{"formula": "gas-phase reaction NbCl4 → NbCl3 + Cl", "xc": "ωB97M(2)//PBE0-D3(BJ)", "remark": "not checked against measurements", "bond dissociation enthalpy (BDE) at 298 K [kJ mol⁻¹]": 399.4}
{"formula": "Y-doped rutile TiO2 with 2 Y replacing Ti and 1 O vacancy per 8 formula units", "case": "lowest arrangement found, (110) film clamped to the lattice of SnO2, space group Imm2", "xc": "r²SCAN+rVV10", "remark": "not checked against measurements; for one orientation of the dopants", "avg. bond distance for Ti [Å]": 1.911, "shortest Ti bond length [Å]": 1.765, "ECoN(Ti)": 4.8, "greatest distance of any Ti atom from its ideal site [Å]": 0.44, "avg. bond distance for Y [Å]": 2.253, "shortest Y bond length [Å]": 2.228}
{"formula": "monoclinic HfO2", "case": "Mo at the Hf position (Mo_Hf), charge +1, spin 1/2, about C1 symmetry, nucleus: Hf with 7 O at 2.04 to 2.23 Å, 3.41 Å from the atom with the most spin", "xc": "PBEsol on HSE06 geometries", "remark": "hardly checked against measurements for such a metal; the isotropic part lacks core polarization", "isotropic hyperfine coupling constant of ¹⁷⁷Hf [MHz]": 27.8, "¹⁷⁷Hf anisotropic hyperfine parameter b (A∥ = a + 2b) [MHz]": 1.32}
{"formula": "amorphous Si3N4 with 4.3 NH2 and 4.3 NH per nm², carrying the product of RuO4 → RuO4* (with new covalent bonds)", "case": "H2 adsorbed, at a gas pressure of 10 Pa, in a 1.16 nm² simulation cell", "xc": "transition-state theory on optB88-vdW//r²SCAN+rVV10", "remark": "not checked against measurements; one patch of a glass that a learned potential made; the precursor's own reaction is doubtful; the slab has a lower form", "common logarithm of the fraction of sites occupied by the intact molecule at equilibrium at 250 °C, disregarding reactions": -7.5}